First-principles data

compound & space group & case & method & remark & adsorbate height h_F measured from the film's topmost atom [angstrom] & smallest F adatom–Si nearest-neighbour separation [angstrom] \\
\hline
cobalt monosilicide & No. 198 & freestanding 0.66 nm thick membrane with (100) surface orientation, made, 12 atomic planes, top and bottom both Co/Si-terminated, each 0.87 Å from the next Co/Si layer inward as cut, ordered overlayer of 5.2 F adatoms per nm² on the upper surface & r²SCAN & magnetic here, unlike the bulk, perhaps spuriously & 1.59 & 1.63 \\